Computed values

formula & symmetry & system & theory & ΔE relative to the C2/m ordered structure (44% unlike pairs) [meV per atom] \\
\hline
InSc2N3 & P-3m1, trigonal & - & DFT-LDA & -4.940 \\
Nb2HfC3 & C2/m, monoclinic & C2/m ordering, 39% unlike pairs & PET-OMAD-S (machine-learned potential) & 4.534 \\